| Crystal | Symmetry | System | Method | Remark | Result |
|---|---|---|---|---|---|
| Co | P63/mmc | open step along [1-100] on the (0001) surface, unreconstructed, one layer high, from the vicinal (1 1 -2 10) surface with terraces 6.1 Å wide, mean of two alternating steps | r²SCAN+rVV10 on rescaled PBEsol geometries | this method missed its lab check | formation energy per step-edge period 839 meV; E_step per unit length 196.4 meV/Å |
| CoSi2 | - | A step (close-packed, with a square microfacet) on the (111) surface, fluorite structure, unreconstructed, terrace ending in a whole Si-Co-Si layer, one layer high, from the vicinal (112) surface with terraces 8.7 Å wide, lowest-energy edge termination in PBEsol at midway chemical potentials, whose least coordinated atom is Si with 5 neighbours, with 1 more Si atom per period than the crystal and its terraces would have | r²SCAN+rVV10 on rescaled PBEsol geometries | this method missed its lab check | formation energy per step period at the center of the chemical potential range bounded by the pure elements 852 meV; step energy per unit length at chemical potentials midway between the pure-element limits 227.1 meV/Å; step formation energy per period in the Co-rich limit (μ_Co of pure Co) 1177 meV; step formation energy per period in the Si-rich limit (μ_Si of pure Si) 528 meV |
| ruthenium aluminide (RuAl) | Pm-3m | [010]-oriented step edge on the aluminum-terminated (100) face, unreconstructed, one layer high, from the vicinal (401) surface with terraces 11.9 Å wide, second lowest-energy edge termination in PBEsol at midway chemical potentials, whose least coordinated atom is Al with 8 neighbours, with 0.5 fewer Al atoms per period than the crystal and its terraces would have | LDA on rescaled PBEsol geometries | the same calculation in r2SCAN+rVV10 missed its lab check | formation energy per step period at the center of the chemical potential range bounded by the pure elements 1196 meV; step energy per unit length at chemical potentials midway between the pure-element limits 404.0 meV/Å; step formation energy per period in the Ru-rich limit (μ_Ru of pure Ru) 882 meV; step formation energy per period in the Al-rich limit (μ_Al of pure Al) 1510 meV |
| titanium mononitride (TiN) | Fm-3m | type A step edge (close-packed, square-microfaceted) on the nitrogen-terminated (111) face, unreconstructed, one layer high, from the vicinal (335) surface with terraces 9.5 Å wide, lowest-energy edge termination in PBEsol at midway chemical potentials, whose least coordinated atom is N with 3 neighbours, with 0.33 fewer N atoms per period than the crystal and its terraces would have | r²SCAN+rVV10 on rescaled PBEsol geometries | this method missed its lab check; the unreconstructed terrace may be unstable against steps | formation energy per step period at the center of the chemical potential range bounded by the pure elements -664 meV; step energy per unit length at chemical potentials midway between the pure-element limits -221.6 meV/Å; step formation energy per period in the Ti-rich limit (μ_Ti of pure Ti) -1345 meV; step formation energy per period in the N-rich limit (μ_N of pure N) 18 meV |
| nickel monoaluminide (NiAl) | Pm-3m | [011]-oriented step edge on the aluminum-terminated (100) face, unreconstructed, one layer high, from the vicinal (5 -1 1) surface with terraces 10.1 Å wide, second lowest-energy edge termination in PBEsol at midway chemical potentials, whose least coordinated atom is Al with 6 neighbours, stoichiometric | r²SCAN+rVV10 on rescaled PBEsol geometries | this method missed its lab check | formation energy per step-edge period 441 meV; E_step per unit length 109.2 meV/Å |
| Ru | P63/mmc | step along [-12-10] (that of faces tilted towards (0001)) on the (10-11) surface, unreconstructed, terrace ending in a close pair of planes, one layer high, from the vicinal (30-34) surface with terraces 15.6 Å wide, second lowest-energy edge termination in PBEsol, whose least coordinated atom is Ru with 7 neighbours | LDA on rescaled PBEsol geometries | the same calculation in r2SCAN+rVV10 missed its lab check; depends on the convention for the terraces' area, here their perpendicular projection | formation energy per step-edge period 495 meV; E_step per unit length 185.1 meV/Å |
| tungsten (W) | Im-3m | step running along the [1-10] direction on the (110) facet, unreconstructed, one layer high, from the vicinal (9 9 -2) surface with terraces 14.2 Å wide | RPBE on rescaled PBEsol geometries | the same calculation in r2SCAN+rVV10 missed its lab check | formation energy per step-edge period 932 meV; E_step per unit length 206.0 meV/Å |
| molybdenum (Mo) | Im-3m | step running along the [-111] direction on the (211) facet, unreconstructed, one layer high, from the vicinal (523) surface with terraces 11.1 Å wide | GGA-PBEsol | the same calculation in r2SCAN+rVV10 missed its lab check | formation energy per step-edge period 181 meV; E_step per unit length 67.0 meV/Å |
| tungsten disilicide (WSi2) | - | step running along the [1-10] direction on the (110) facet, C11b structure, unreconstructed, one layer high, from the vicinal (3 3 -2) surface with terraces 11.7 Å wide, second lowest-energy edge termination in PBEsol at midway chemical potentials, whose least coordinated atom is Si with 5 neighbours, stoichiometric | RPBE on rescaled PBEsol geometries | the same calculation in r2SCAN+rVV10 missed its lab check; the unreconstructed terrace may be unstable against steps | formation energy per step-edge period 385 meV; E_step per unit length 84.1 meV/Å |
| molybdenum disilicide (MoSi2) | - | step running along the [001] direction on the (110) facet, C11b structure, unreconstructed, one layer high, from the vicinal (320) surface with terraces 11.3 Å wide | RPBE on rescaled PBEsol geometries | the same calculation in r2SCAN+rVV10 missed its lab check | formation energy per step-edge period 986 meV; E_step per unit length 124.8 meV/Å |
| nickel disilicide (NiSi2) | - | B-steps, running along a close-packed direction with triangular microfacets, on the (111) surface, fluorite structure, unreconstructed, terrace ending in a whole Si-Ni-Si layer, one layer high, from the vicinal (110) surface with terraces 4.4 Å wide, third lowest-energy edge termination in PBEsol at midway chemical potentials, whose least coordinated atom is Si with 3 neighbours, with 1 more Si atom per period than the crystal and its terraces would have | LDA on rescaled PBEsol geometries | the same calculation in r2SCAN+rVV10 missed its lab check | formation energy per step period at the center of the chemical potential range bounded by the pure elements 1512 meV; step energy per unit length at chemical potentials midway between the pure-element limits 398.7 meV/Å; step formation energy per period in the Ni-rich limit (μ_Ni of pure Ni) 1857 meV; step formation energy per period in the Si-rich limit (μ_Si of pure Si) 1167 meV |
| aluminum (Al) | Fm-3m | A-type step on the (111) surface, unreconstructed, one layer high, from the vicinal (223) surface with terraces 11.5 Å wide | RPBE on rescaled PBEsol geometries | the same calculation in r2SCAN+rVV10 missed its lab check; not converged with the slab's thickness or the k-mesh | formation energy per step-edge period 216 meV; E_step per unit length 75.1 meV/Å |
| copper (Cu) | Fm-3m | step running along the [001] direction on the (110) facet, unreconstructed, one layer high, from the vicinal (650) surface with terraces 13.9 Å wide | r²SCAN+rVV10 on rescaled PBEsol geometries | this method missed its lab check | formation energy per step-edge period 171 meV; E_step per unit length 47.8 meV/Å |
| niobium metal (Nb) | Im-3m | step running along the [1-11] direction on the (110) facet, unreconstructed, one layer high, from the vicinal (6 5 -1) surface with terraces 14.8 Å wide | GGA-PBEsol | the same calculation in r2SCAN+rVV10 missed its lab check | formation energy per step-edge period 436 meV; E_step per unit length 153.2 meV/Å |
| Ir | Fm-3m | step along [011] on the (100) surface, unreconstructed, one layer high, from the vicinal (7 -1 1) surface with terraces 9.5 Å wide | RPBE on rescaled PBEsol geometries | the same calculation in r2SCAN+rVV10 missed its lab check | formation energy per step-edge period 136 meV; E_step per unit length 49.3 meV/Å |
| titanium (Ti) | P6_3/mmc | close-packed steps, alternately of type A and type B, between (0001) terraces, unreconstructed, one layer high, from the vicinal (01-14) surface with terraces 5.0 Å wide, mean of two alternating steps | RPBE on rescaled PBEsol geometries | the same calculation in r2SCAN+rVV10 missed its lab check | formation energy per step-edge period 232 meV; E_step per unit length 78.3 meV/Å |